{"formula": "Si(110) with a monolayer of H in on-top sites (one per top-layer Si)", "case": "one impact of a neutral 25 eV Ar atom, incident along the normal, on a line that passes 1.30 Å from H 1.2 Å above the top and 1.31 Å from Si at the top, slab at 0 K, at the moment of the greatest force on the projectile", "xc": "r2SCAN+rVV10 on r2SCAN geometries", "remark": "not checked against measurements; one trajectory, not a mean", "potential energy with respect to the substrate at rest and the projectile at infinite separation [eV]": 14.90}
{"formula": "fluorinated monoclinic HfO2(-111), with 18.3 F per nm²", "case": "one impact of a neutral 25 eV Kr atom, incident along the normal, aimed at a point 0.1 Å from the highest Hf atom, on a line that passes 0.54 Å from F 1.8 Å above the top and 0.10 Å from Hf at the top, slab at 0 K, at the moment of the greatest force on the projectile", "xc": "HSE06 on r2SCAN geometries", "remark": "not checked against measurements; one trajectory, not a mean", "potential energy with respect to the substrate at rest and the projectile at infinite separation [eV]": 6.54}
{"formula": "rearranged form of bare β-Si3N4(0001)", "case": "one impact of a neutral 50 eV Ar atom, incident at 55° from the normal, on a line that passes 0.82 Å from N 0.5 Å below the top and 1.53 Å from Si 1.9 Å below the top, slab at 0 K, at the moment of the greatest force on the projectile", "xc": "r2SCAN+rVV10 on r2SCAN geometries", "remark": "not checked against measurements; one trajectory, not a mean", "potential energy with respect to the substrate at rest and the projectile at infinite separation [eV]": 26.43}